Q: What does PET-OMat-S (machine-learned potential) give for a (010)-oriented ScGe surface (#63) (film thickness 10.0 Å)?
A: The surface energy is 0.9 J/m².

Task: estimate the DFT (LDA) result for a (001)-oriented NaCl-type MgTe surface (film thickness 9.0 Å) (remark: doubtful: it includes the strain energy of another functional's geometry).
Answer: surface energy 0.5 J/m²

Task: estimate the DFT (r2SCAN) result for a (010)-oriented TaCrN2 surface (#8) (film thickness 6.2 Å) (remark: not the ground state; doubtful: it includes the strain energy of another functional's geometry).
Answer: surface energy 1.8 J/m²

Task: estimate the PW91 result for a (100)-oriented rutile VO2 surface (film thickness 6.8 Å) (remark: doubtful: it includes the strain energy of another functional's geometry).
Answer: surface energy 0.7 J/m²

Q: What does EAM (force field) give for a (010)-oriented MoW5 surface (#65) (film thickness 4.5 Å)?
A: The surface energy is 2.5 J/m².

Q: What does DFT-PBEsol give for a (100)-oriented TaAlO4 surface (#12) (film thickness 5.8 Å)?
A: The surface energy is 0.7 J/m².

Q: What does DFT-PBE give for a (001)-oriented Mo surface (film thickness 7.8 Å) (remark: doubtful: it includes the strain energy of another functional's geometry)?
A: The surface energy is 3.4 J/m².
Experimentally, Mo (bcc, Im-3m) has a mean surface energy of 2.2 J/m².

Task: estimate the PET-OMat-S (machine-learned potential) result for the (100) surface of Li2VAlO4 (Pmmn) (8.1 Å film).
Answer: surface energy 0.6 J/m²

Task: estimate the MS2 result for a (001)-oriented VTaO5 surface (#11) (film thickness 12.4 Å) (remark: doubtful: it includes the strain energy of another functional's geometry).
Answer: surface energy 0.7 J/m²

Q: What does DFT (r2SCAN) give for a (001)-oriented InCl surface (#63) (film thickness 13.4 Å)?
A: The surface energy is 0.1 J/m².

Q: What does DFT-PBEsol give for the (010) surface of ZrTiSi4 (Amm2) (5.4 Å film)?
A: The surface energy is 2.2 J/m².

Task: estimate the SevenNet-l3i5 (machine-learned potential) result for a (11-20)-oriented beta-NaS surface (#194) (film thickness 4.5 Å).
Answer: surface energy 0.3 J/m²

Task: estimate the MACE-MPA-0 (machine-learned potential) result for a (001)-oriented rock salt BiLu surface (film thickness 15.3 Å).
Answer: surface energy 0.4 J/m²

Q: What does DFT-PBE give for the (110) surface of RuNiAl2 (P4/mmm) (12.6 Å film) (remark: doubtful: it includes the strain energy of another functional's geometry)?
A: The surface energy is 1.9 J/m².

Q: What does DFT-PBEsol give for a (11-20)-oriented NbTaN2 surface (#187) (film thickness 5.9 Å)?
A: The surface energy is 2.9 J/m².

Q: What does DFT (LDA) give for the (110) surface of Heusler MnNi2Ge (Fm-3m) (6.2 Å film) (remark: doubtful: it includes the strain energy of another functional's geometry)?
A: The surface energy is 1.8 J/m².

Q: What does DFT-PBEsol give for a (001)-oriented MoTa2 surface (#69) (film thickness 13.6 Å) (remark: doubtful: it includes the strain energy of another functional's geometry)?
A: The surface energy is 2.8 J/m².

Task: estimate the DFT-PBE result for the (11-20) surface of B82-Zr2Al (P63/mmc) (7.3 Å film) (remark: doubtful: it includes the strain energy of another functional's geometry).
Answer: surface energy 1.8 J/m²

Task: estimate the DFT-PBEsol result for the (010) surface of RuRhCoAl3 (Amm2) (6.2 Å film).
Answer: surface energy 2.5 J/m²

Q: What does DFT-PBEsol give for a (110)-oriented SiGeO4 surface (#109) (film thickness 4.3 Å)?
A: The surface energy is 1.1 J/m².

Task: estimate the DFT-PBEsol result for the (11-20) surface of Sr2NI (R-3m) (7.9 Å film).
Answer: surface energy 0.5 J/m²

Q: What does DFT-PBEsol give for a (010)-oriented CuRbBr3 surface (#60) (film thickness 6.1 Å) (remark: not the ground state)?
A: The surface energy is 0.1 J/m².

Task: estimate the DFT-PBEsol result for a (010)-oriented CuSr2O3 surface (#71) (film thickness 5.9 Å).
Answer: surface energy 1.2 J/m²

Q: What does DFT (r2SCAN) give for a (001)-oriented Ni2BaAs2 surface (#12) (film thickness 3.9 Å) (remark: doubtful: it includes the strain energy of another functional's geometry)?
A: The surface energy is 0.7 J/m².